## reaction NiCp(NO)* → Ni(Cp)* + NO* on Si-terminated NiSi2(111) precovered with 5.2 I per nm², cell cross-section 1.15 nm^2
harmonic transition-state theory on optB88-vdW//rev-vdW-DF2 results
remark: the same calculation in rev-vdW-DF2 missed its lab check on clean surfaces' barriers; may be too fast, as any rise to the separated fragments isn't counted
log10(s_r) at 300 °C, with s_r the reactive sticking coefficient without blocking by the layer: -1.9